DFT results

At the SevenNet-0 (machine-learned potential) level, intermetallic Co$_{4}$NiPt in P2$_{1}$/m, no. 11 (4/4 SL) shows an average volume per atom of 11.7 Å3/atom.

At the HSE06 level, TiIrRh in P2/m (1 + 1 superlattice) shows a theoretical VBM–CBM gap of 0.00 eV.

According to SevenNet-0 (machine-learned potential), the vanadium iron silicide VFe$_{2}$Si in F$\bar{4}$3m, no. 216 has a VRH Poisson's ratio of 0.438.

At the PBEsol level, intermetallic HfPdNiGa in F$\bar{4}$3m, no. 216 shows an average volume per atom of 14.8 Å3/atom.

According to mBJ, SnSeS in I2$_{1}$2$_{1}$2$_{1}$, no. 24 (1/1 SL) (remark: doubtful) has a harmonic mean of the directional hole effective masses of 2.622 m_e.

At the r2SCAN level, intermetallic W$_{6}$SnPb in F4$_{1}$32, no. 210 (2/2 SL) shows a theoretical density of 17.40 g/cm3, a ⟨d$_{NN}$⟩ of 2.650 Å, an a of 10.29 Å, an average distance between Sn and its 12 nearest neighbours of 2.854 Å and an average distance between Pb and its 12 nearest neighbours of 2.901 Å.

At the r2SCAN level, Sr2AlInBi4 in Pmma (2 + 2 superlattice) shows an average volume per atom of 30.6 Å3/atom.

At the r2SCAN level, intermetallic HfZrCu$_{2}$Ga$_{2}$ in P$\bar{3}$m1, no. 164 (1/1 SL) shows an average volume per atom of 16.2 Å3/atom.